First-principles data

Fe₄STe₃ (P4mm) | TM (remark: doubtful: it includes the strain energy of another functional's geometry) | ΔHf -0.13 eV/atom
Mg₂Zn₂SSe₂Te (Amm2) | MACE-MPA-0 (machine-learned potential) | ΔHf -0.89 eV/atom
C₈H₁₀FNO (P1̄) | rVV10 | ΔHf -0.38 eV/atom
CdHgSTe (P3m1) | LDA | ΔHf -0.33 eV/atom
Mg₅PbSSe₅ (R3) | PET-OMAD-S (machine-learned potential) | ΔHf -1.07 eV/atom
Nb₂CoNiSi₂ (R3̄m) | PET-OMat-S (machine-learned potential) | ΔHf -0.10 eV/atom
NbCo₂Pt (P4/mmm) | r²SCAN-L | ΔHf -0.32 eV/atom
Pb₃MoO₆ (C2/m) | HSE06 | ΔHf -1.40 eV/atom
H4PbAsCl3 (R3) | r2SCAN | ΔHf -0.54 eV/atom
As₈Te₃ (R3̄m) | BEEF-vdW (remark: doubtful: it includes the strain energy of another functional's geometry) | ΔHf 0.07 eV/atom
Si₂Ge₃C (P3m1) | PBEsol | ΔHf 0.40 eV/atom
Ga5N3PAs (Imm2) | PBEsol | ΔHf -0.29 eV/atom
MnPd3Ag4 (Immm) | r2SCAN | ΔHf -0.18 eV/atom
AgCuIn₂Bi₄ (P3m1) | r2SCAN | ΔHf 0.10 eV/atom
NaLa₂TlSe₃S (C2/m), C2/m ordering, 50% unlike pairs | HSE06 | ΔHf -1.79 eV/atom
MnAu₂Ag₆ (P1̄) | HSE06 | ΔHf -0.09 eV/atom